Calculated properties

The vacancy–C complex (v$_{B}$–C$_{N}$) in h-boron nitride (at the measured lattice, charge -1, spin 1/2, about C1 symmetry, nucleus: B with 3 N at 1.46 to 1.59 Å, 3.06 Å from the atom with the most spin) was studied in r2SCAN on HSE06 geometries (remark: a lower, rearranged state exists; in a test radical the isotropic part was over 25% off the all-electron value), where its isotropic hyperfine parameter a for ¹¹B equals -0.35 MHz and its ¹¹B anisotropic hyperfine constant b (A∥ = a + 2b) equals -0.89 MHz.